Task: estimate the r2SCAN+rVV10 result for BaRu2P2 (I4/mmm).
Answer: ρ_calc 6.79 g/cm3, formation energy with respect to competing phases -237 meV atom⁻¹, cohesive energy per atom 5.62 eV/atom and electronic DOS g(EF) 0.32 per eV per atom

Task: estimate the r2SCAN result for LaAu2Sn (Fm-3m).
Answer: E_f -0.7 eV/atom

Task: estimate the r2SCAN result for BiInO3 (Pna21).
Answer: computed band gap 3.5 eV

Task: estimate the r2SCAN+rVV10 result for KBaP (F-43m).
Answer: E_f -0.9 eV/atom